Simulation summary

Nb self-diffusion along the Σ3 (112)[1-10] symmetric tilt grain boundary in bcc Nb by DFT-r2SCAN (remark: this method missed its lab check; may depend on the cell's width) => activation energy for Nb self-interstitial migration along [1-10] 1.04 eV